Computed values

tetragonal As3KNi4 (P4/mmm); PBEsol; net magnetic moment μ: 0.00 μB/atom
Eu-123 (Ba2Cu3EuO6); r2SCAN; net magnetic moment μ: 0.00 μB/atom
triclinic P4Ru (P-1); r2SCAN; ΔHf: -0.52 eV/atom
Na3I2Cl (P-3m1); r²SCAN+rVV10; computed Eg: 4.02 eV
trigonal LiNaO2Zn (P3m1); AFQMC on cohesion (with the RPA's size correction); cohesive energy from auxiliary-field quantum Monte Carlo: 3.71 eV/atom; fraction of the cohesive energy due to electron correlation: 40 %
cubic Co7Fe (Fm-3m); r2SCAN; largest atomic magnetic moment: 2.93 μ_B; magnetic polarization J: 2.06 T; absolute spin polarisation at the Fermi level: 59 %; lowest energy among non-FM spin configurations, referenced to FM: 161 meV per magnetic atom
monoclinic VOF2·H2O (Cm); r²SCAN+rVV10; largest atomic magnetic moment: 0.72 μ_B; magnetic polarization J: 0.00 T; lowest energy among non-FM spin configurations, referenced to FM: -30 meV per magnetic atom
Ca2CdSb2 (Pnma); HSE06; computed Eg: 0.78 eV
orthorhombic Al3Cu3Si2Ta4 (Amm2); PBE; mass per unit volume: 10.14 g/cm^3; signed distance to the hull of all other phases (positive above): 61 meV per atom; cohesive energy: 5.56 eV/atom; electronic density of states at the Fermi level N(EF): 0.26 per eV per atom
trigonal Ga2PtTe4 (P-3m1); HSE06; computed minimum direct energy gap: 1.13 eV
rhombohedral AgO2 (R-3m); r2SCAN; net magnetic moment μ: 0.00 μB/atom
hexagonal FeN2Re (P-6m2); r2SCAN; net magnetic moment μ: 0.79 μB/atom
triclinic Fe4NaS4 (P1), element: Fe; PET-OMat, harmonic (on a structure that the potential relaxed and DFT didn't); lowest zone-center optical phonon frequency (MLIP, imaginary shown as negative): 72 cm^-1; highest Γ-point phonon frequency without LO-TO splitting (machine-learning potential): 402 cm^-1; minimum phonon frequency over cell-doubling q-points with a machine-learned interatomic potential (negative values denote imaginary frequencies): 7 cm^-1; most negative phonon frequency (MLIP, 0 if no imaginary modes): 0 cm^-1; highest phonon wavenumber calculated with a machine-learning force field: 414 cm^-1; MLIP-predicted mean phonon wavenumber: 259 cm^-1
CsTl4BrF4 (R-3m); r²SCAN+rVV10; net magnetic moment μ: 0.00 μB/atom
cubic LiPd2Sn (Fm-3m); PBE; mass per unit volume: 8.78 g/cm^3; signed distance to the hull of all other phases (positive above): -103 meV per atom; cohesive energy: 3.70 eV/atom; electronic density of states at the Fermi level N(EF): 0.41 per eV per atom
kyawthuite (BiO4Sb); HSE06; computed minimum direct energy gap: 4.41 eV